Computed values

[vdW-DF-cx] tetragonal thallium monosulfide (I4/mcm): lattice constant a = 7.700 Å, lattice constant c = 6.847 Å [experiment: a = 7.79, c = 6.79 Å (tetragonal)]
[r2SCAN meta-GGA] hexagonal trisodium antimonide (P63/mmc): lattice constant a = 5.321 Å, lattice constant c = 9.465 Å [experiment: a = 5.36, c = 9.5 Å (α, hexagonal)]
[r2SCAN meta-GGA] CuCd(SeO3)2 (P21/c): lattice constant a = 7.495 Å, lattice constant b = 10.497 Å, lattice constant c = 7.285 Å, cell angle β = 93.77 degrees
[BEEF-vdW] CsCl-type CsAu (Pm-3m): lattice constant a = 4.492 Å [experiment: a = 4.263 Å (CsCl type)]
[BLYP] zinc-blende gallium(III) antimonide (F-43m): lattice constant a = 6.353 Å [experiment: a = 6.13 Å (zincblende)]
[PBE+U] chalcopyrite AgFeSe2: lattice constant a = 6.040 Å, lattice constant c = 11.092 Å
[optB86b-vdW] rock-salt lead monosulfide: lattice constant a = 5.955 Å [experiment: a = 5.936 Å (halite, 298 K)]
[LAK] delta-tantalum(III) nitride (Fm-3m): lattice constant a = 4.426 Å [experiment: a = 4.336 Å (δ, NaCl type, 298 K)]